First-principles data

## NbNiPt in Pma2
SOGGA results
net magnetic moment: 0.04 μB per atom

## KrF2 in Fm-3m, No. 225, external pressure of 4 GPa
PBEsol+D3(BJ) results
remark: doubtful: a missing or small moment may come from starting with too little spin, or none
density of states within about 0.2 eV of the Fermi level: 2.657 states/eV per atom
mean Fermi velocity: 1.132 10⁵ m/s
enthalpy relative to the I4/mmm structure: 720.4 meV/atom

## B5PAs2Sb2 in I-4m2, No. 119
PET-OMAD-S+D3(BJ) (machine-learned potential) results
volume: 14.4 Å³ per atom

## V3Mo2 in R-3m, No. 166, ε_[11-20] = -1.5%, uniaxial
DFT-r2SCAN results
density of states within about 0.2 eV of the Fermi level: 0.779 states/eV per atom
energy relative to the unstrained cell: 1.651 meV/atom
uniaxial stress, positive in tension: -2.776 GPa

## Mn5ZnGa4 in P4/mmm, No. 123, (001) plane strained biaxially by +2.4%, remaining dimensions unchanged
SOGGA11 results
density of states within about 0.2 eV of the Fermi level: 0.581 states/eV per atom
spin polarisation near the Fermi level: -32.68 %
largest spin moment on one atom: 2.517 μB

## Lu3GaO in Pm-3m, No. 221
DFT-PBEsol results
bulk modulus: 101 GPa

## SrY4Te5 in R-3m, No. 166
DFT-r2SCAN results
density: 5.844 g/cm³
mean distance to the nearest neighbour: 3.102 Å
lattice constant a: 4.442 Å
lattice constant c: 53.93 Å
mean distance from the Te site to its 6 nearest neighbours: 3.134 Å

## BaSiAs2O8 in C2/m, No. 12
DFT-r2SCAN results
mean electron effective mass: 0.48 electron masses